Computed values

## PH3 adsorbed at the bare (110) facet of GaSb, adsorbed without dissociation, 0.63/nm²
r²SCAN+rVV10 results
min. d(P–Ga), adsorbate P to surface Ga: 2.47 Å
maximum change in P–H bond length upon adsorption: -0.009 Å